First-principles data

film of Zr₀.₉Si₀.₁O₁.₂₂N₀.₅₂ on 4H-SiC by r2SCAN with hybrid band edges (remark: a learned potential made the glass; this method failed a lab check: barrier for electrons) → conduction-edge offset (Zr₀.₉Si₀.₁O₁.₂₂N₀.₅₂ relative to 4H-SiC) -0.19 eV
V₃Sn deposited on H-terminated diamond(111) by r2SCAN with HSE06 band edges (remark: this method failed its lab check) → n-SBH 4.83 eV, p-SBH 0.47 eV
P6/mmm LaCu2(0001) on R-3m YOF(0001) by r2SCAN+rVV10 with HSE06 band edges (remark: this method failed a lab check: a barrier's change between two metals on one substrate) → n-SBH 2.80 eV, p-SBH 3.86 eV
Ti deposited on CdS(000-1) by r2SCAN with HSE06 band edges (remark: this method failed a lab check: a barrier's change between two contacts on one III–V crystal; this method failed a lab check: a barrier's change between two nitrides or other such compounds on Si or Ge) → n-SBH 0.16 eV, p-SBH 2.00 eV [lab value: Ti on CdS: Schottky barrier for electrons 0.84 eV (n-type)]
In deposited on Ga₂AsP(110) by r2SCAN with HSE06 band edges (remark: this method failed a lab check: a barrier's change between two contacts on one III–V crystal; this method failed a lab check: a barrier's change between two nitrides or other such compounds on Si or Ge) → n-SBH 1.33 eV, p-SBH 0.48 eV
hexagonal Zr(0001) contact to rhombohedral RbLuO₂(0001) by r2SCAN+rVV10 with HSE06 band edges (remark: this method failed a lab check: a barrier's change between two metals on one substrate) → n-SBH 4.42 eV, p-SBH 0.75 eV
N in place of Si at the interface of PtSi(001) on Si(001), 0.84×10¹⁴ per cm² by DFT-HSE06 (remark: another sort of site lies lower; the Fermi level reaches a band edge; this method puts another site lower; an idealized interface; the same calculation in r2SCAN failed its lab check) → ΦBn 1.13 eV, hole Schottky barrier height 0.02 eV
Zr₃Si₂ deposited on Si(001), with segregated Se by r2SCAN with HSE06 band edges (remark: this method failed its lab check) → n-SBH 0.20 eV, p-SBH 0.92 eV